Calculated properties

HSE06 hybrid DFT run on Cu2MgSnS4 (I-42m) finished: HSE06 conduction-band complexity factor = 0.9, HSE06 conduction-band effective mass in the light-mass direction = 0.23 m_0, HSE06 conduction-band effective mass in the heavy-mass direction = 0.24 m_0, minimum vertical separation between the two lowest conduction bands near the CBM (HSE06) = 1.45 eV, assured electron Fermi-surface complexity factor N_v*K* at the HSE06 level = 0.9, assured m*_DOS,e (HSE06) = 0.22 m_0
r2SCAN meta-GGA run on AgPt5 (P-3m1, No. 164) finished: bulk modulus B = 232 GPa
r2SCAN+U run on CsFeO2 (Fd-3m, No. 227) finished: volume = 19 Å³/atom
Boltzmann equation in r2SCAN+U run on KGdMo2O8 (P-1) (remark: without scattering by spins) finished: r2SCAN+U Boltzmann-transport phonon thermal conductivity anisotropy factor (highest/lowest direction) at T = 300 K = 1.79, lowest directional κ_L at 300 K (r2SCAN+U, phonon BTE) = 0.96 W/(m K), mean phonon thermal conductivity κ_ph at 300 K calculated using r2SCAN with a Hubbard U correction = 1.40 W/(m K)
r2SCAN+rVV10, for the best-conducting or the mean polarisation run on Al3La4O10 (I4/mmm, No. 139) finished: photon energy at which the interband ε_2 reaches 1 for the best-conducting or the mean polarization = 0.83 eV, lowest plasmon energy for the electric field along the most conductive direction or averaged over directions = 0.72 eV
DFT (PBEsol) run on wurtzite cadmium sulfide (P6_3mc, No. 186), temperature: 300 finished: c-axis lattice thermal conductivity at 300 K (BTE, PBEsol) = 13.40 W/(m K) [observed: thermal conductivity 0.2 W/(cm K) (wurtzite, along c)]
r2SCAN+rVV10 run on Ca3Ni2Sn7 (Cmmm, No. 65) finished: volume = 24 Å³/atom
r2SCAN meta-GGA run on TcFe5 (P-3m1) finished: heat of formation = 0.1 eV per atom
r2SCAN+rVV10 run on Ga5Sb3SnTe (P1, No. 1) finished: heat of formation = -0.2 eV per atom
r2SCAN meta-GGA run on Ag2Se2Sr (P-3m1, No. 164) finished: shear modulus = 18 GPa, Young's modulus = 49 GPa
r2SCAN+rVV10 run on CuZnGaTe3 (Cm) finished: heat of formation = -0.4 eV per atom
r2SCAN meta-GGA run on GeS3Y4 (R-3m, No. 166) finished: shear modulus = 53 GPa, Young's modulus = 131 GPa
r2SCAN meta-GGA run on Ga3Y4Zn (Imm2, No. 44) finished: maximum local magnetic moment = 0.12 μB, magnetization = 0.06 T, magnitude of the spin polarisation P at the Fermi energy = 33 %, E(lowest non-FM order) − E(FM) = 13 meV per magnetic atom
r2SCAN meta-GGA run on α-LiGaO2 (R-3m), (10-17) surface finished: surface energy per unit area = 1.0 J m⁻²
r2SCAN+U, with HSE06's ε∞ run on BaGdKMo3O12 (C2, No. 5) finished: maximum thickness-mode coupling k_t² for longitudinal bulk acoustic waves = 0.0 %, maximum longitudinal piezoelectric voltage coefficient = 12.7 mV m/N, max. harvester FoM e31,f²/ε = 0.1 GPa, k²_max (thickness-shear mode) = 0.1 %
r2SCAN meta-GGA run on Er2LaSi4 (Immm, No. 71), (112) slab finished: electron work function = 3.7 eV
Boltzmann equation in r2SCAN+U run on MgNi4O8 (R-3m, No. 166) (remark: without scattering by spins) finished: maximum-to-minimum directional phonon thermal conductivity ratio at 300 K from r²SCAN+U = 4.59, lattice thermal conductivity along the least conductive direction at 300 K (r2SCAN+U) = 9.68 W/(m K), average lattice thermal conductivity at 300 K from the Boltzmann transport equation with r2SCAN+U = 32.86 W/(m K)
r2SCAN+rVV10, from the optical spectrum run on GeNbTe6 (Pm, No. 6) finished: ħω_p (Drude) = 3.17 eV
r2SCAN+U+rVV10 run on CuNbO3 (C2/m, No. 12) finished: shear modulus = 27 GPa, Young's modulus = 71 GPa
r2SCAN meta-GGA run on BCo3Fe3Ga2 (P-62m, No. 189) finished: magnetization M = 1.4 μB/atom
HSE06 hybrid DFT run on O7TiV2 (Pa-3, No. 205) finished: calculated VBM–CBM gap = 3.4 eV
r2SCAN+rVV10 run on tin(II) tetrachloroaluminate (C2/c, No. 15), (111) slab finished: surface energy per unit area = 0.1 J m⁻²
r2SCAN meta-GGA run on spinel LiTi2O4 (Fd-3m) finished: lowest principal plasma energy = 2.20 eV, principal plasma energy ratio ħω_p,mid/ħω_p,max = 1, solar-weighted absorptance of a planar surface = 76 %, luminous transmittance in daylight (10 nm film) = 98 %, LSPR quality factor −ε′/ε″ (λ = 633 nm) = 0.00, optical reflectance for 633 nm light = 3 %
r2SCAN+rVV10 run on ZnAl2Si (P4/mmm), (101) surface finished: electron work function = 4.4 eV